ZnInGaO4 [R3m], interstitial B, ordered model, charge +3, no free-carrier scattering, 1e20 defects/cm³ by HSE06 (partly with r²SCAN force constants) + T-matrix and Boltzmann transport (remark: the same calculation in r2SCAN missed its lab check on dopants that give free carriers; the defect's scattering is probably a little low; the real, disordered material conducts heat much less well) → mean phonon-defect scattering rate from the force-constant change alone (0.5 THz) 0.23 ns⁻¹, mean phonon-defect scattering rate from the force-constant change alone (1 THz) 5.0 ns⁻¹, mean phonon-defect scattering rate from the force-constant change alone (1.5 THz) 52 ns⁻¹, mean phonon-defect scattering rate from the force-constant change alone (2 THz) 190 ns⁻¹, mean phonon-defect scattering rate from the force-constant change alone (3 THz) 110 ns⁻¹, mean phonon-defect scattering rate from the force-constant change alone (4 THz) 140 ns⁻¹
beta-gallium sesquioxide, substitutional Pb on the Ga site (PbGa), octahedral Ga site, +1 charge state, free-carrier scattering neglected, defect concentration 1×10²⁰ cm⁻³ by HSE06 (partly with r²SCAN force constants) + T-matrix and Boltzmann transport (remark: the same calculation in r2SCAN missed its lab check on dopants that give free carriers; the defect's scattering is probably a little low) → mean phonon-defect scattering rate from the force-constant change alone (1.5 THz) 0.59 ns⁻¹, mean phonon-defect scattering rate from the force-constant change alone (2 THz) 2.7 ns⁻¹, mean phonon-defect scattering rate from the force-constant change alone (3 THz) 19 ns⁻¹, mean phonon-defect scattering rate from the force-constant change alone (4 THz) 43 ns⁻¹, mean phonon-defect scattering rate from the force-constant change alone (6 THz) 42 ns⁻¹